Crystal  Space group  Functional  Average electron effective mass [m_0]
C16H12I2  No. 166  r²SCAN+rVV10  1.40
La2Ti3O9  No. 197  r2SCAN  0.82
C22H32N4O4  No. 2  r²SCAN+rVV10  2.70
C16H22La2O14P4  No. 2  r²SCAN+rVV10  4.20
Na2CeMgTe4  No. 10  r²SCAN+rVV10  46.00
Ba2InSbS5  No. 36  r²SCAN+rVV10  0.46
K(NH3)2NH2  No. 20  r²SCAN+rVV10  0.48
Ba2TeS  Pmmn  r²SCAN+rVV10  0.44
Ba2HfOS3  No. 71  r2SCAN  0.64
K2SrZn2H8  R-3m  r2SCAN  0.83
CaMnGeO4  No. 62  r²SCAN+U  0.43
C18H14N2O3  No. 2  r²SCAN+rVV10  13.00